Simulation summary

When [Ag(CN)(H₂O)₂](aq) (distorted T-shaped, singlet, ligand bound by 1 C; ligand, in any protonation state: cyanide) is calculated with ωB97M-V/SMD//B3LYP-D4 with no outer waters, the IAO charge on Ag is 0.64 e, the Σq_IAO over the CN ligand is -0.75 e, the mean net charge per inner-sphere water molecule in the intrinsic atomic orbital basis is 0.05 e and the partial charge on the most positive H atom from intrinsic atomic orbital analysis is 0.434 e.

We ran ωB97M-V/SMD//B3LYP-D4 with no outer waters on [Ag(NH₂OH)(OH)](aq) (linear, singlet, ligand bound by 1 amine N, protonated at O on N; ligand, in any protonation state: hydroxylamine) and found that its IAO charge on Ag is 0.66 e, its Σq_IAO over the NH₂OH ligand is 0.15 e, its IAO charge on the hydroxide ligand is -0.80 e and its partial charge on the most positive H atom from intrinsic atomic orbital analysis is 0.426 e.

When aqueous [AgCl(H2O)2] (distorted T-shaped, singlet) is calculated with ωB97M-V/SMD//B3LYP-D4 with no outer waters, the IAO charge on Ag is 0.68 e, the IAO atomic charge of the chlorine ligand is -0.79 e, the mean net charge per inner-sphere water molecule in the intrinsic atomic orbital basis is 0.05 e and the partial charge on the most positive H atom from intrinsic atomic orbital analysis is 0.433 e.

We ran ωB97M-V/SMD//B3LYP-D4 with no outer waters on [Ag(OH)(H₂O)](aq) (linear singlet complex) and found that its IAO charge on Ag is 0.70 e, its IAO charge on the hydroxide ligand is -0.80 e, its intrinsic atomic orbital (IAO) charge of the aqua ligand is 0.10 e and its partial charge on the most positive H atom from intrinsic atomic orbital analysis is 0.439 e.

We ran ωB97M-V/SMD//B3LYP-D4 with no outer waters on [Ag(C₂O₄)(H₂O)₂]⁻(aq) (roughly tetrahedral, singlet, ligand bound by 2 carboxyl O; ligand, in any protonation state: oxalate) and found that its IAO charge on Ag is 0.75 e, its intrinsic atomic orbital charge on the oxalate ligand is -1.86 e, its mean net charge per inner-sphere water molecule in the intrinsic atomic orbital basis is 0.05 e and its partial charge on the most positive H atom from intrinsic atomic orbital analysis is 0.429 e.

We ran ωB97M-V/SMD//B3LYP-D4 with no outer waters on [Ag(CH₂N₅)(H₂O)](aq) (linear, singlet, ligand bound by 1 ring N; ligand, in any protonation state: 5-aminotetrazolate) and found that its IAO charge on Ag is 0.70 e, its intrinsic atomic orbital charge on the 5-aminotetrazolate ligand is -0.80 e, its intrinsic atomic orbital (IAO) charge of the aqua ligand is 0.10 e and its partial charge on the most positive H atom from intrinsic atomic orbital analysis is 0.440 e.